Computed values

Within GFN1-xTB (tight binding), niobium disulfide (space group R-3m) is found to have a lowest optical phonon at the zone centre (negative if imaginary) of 155.0 cm⁻¹.
F6 Ni1 Zr1 (space group Fm-3m) (biaxial ε$_∥$ = +1.5%, (001) plane) was studied in PBE0-1/3, where its volume equals 16.4 Å³ per atom.
Within DFT (r2SCAN), Mn1 Pd5 (space group P-62m) ([1-100]–[11-20] shear strain: +4.5%) (remark: not the ground state) is found to have a net moment of 0.94 μB per atom.
Within hybrid DFT (HSE06), ilmenite-type ZnSiO3 (space group R-3) (-2.25% uniaxial strain along [1-100]) is found to have a calculated band gap of 5.95 eV.
Within SOGGA, Pt1 Ru1 Sc1 Zr1 (space group F-43m) (biaxial ε$_∥$ = -1%, (001) plane) is found to have a volume of 17.0 Å³ per atom.
Within DFT-LDA, Mo1 Ru1 Ta1 W1 (space group F-43m) is found to have a bulk modulus of 300 GPa.
Cl2 H4 O2 Sr1 (space group C2/m) was studied in DFT (PBEsol), where its static permittivity equals 4.7.
Within PET-OMat-S+D3(BJ) (machine-learned potential), Al5 Ga2 N7 (space group R3m) is found to have a shear modulus (Hill average) of 120.6 GPa, a Young's modulus (Hill average) of 299.3 GPa, an elastic constant C11 of 387.3 GPa, an elastic constant C12 of 112.1 GPa, an elastic constant C13 of 77.68 GPa and an elastic constant C33 of 422.9 GPa.
Within DFT (PBEsol), Hf2Pd3Ag (space group P4mm) is found to have a density of states within about 0.4 eV of the Fermi level of 0.413 states/eV per atom.
Within DFT (PBEsol), In1 O3 Sc1 (space group R3c) is found to have a static permittivity of 16.5.
Within SevenNet-l3i5 (machine-learned potential), Bi2 Cs1 F7 (space group Cmmm) is found to have a volume of 20.2 Å³ per atom.
Within DFT (PBEsol), Cs2 F4 K1 Rb1 (space group P2/m) (remark: doubtful) is found to have a hole mass (harmonic mean over directions) of 2.414 m_e.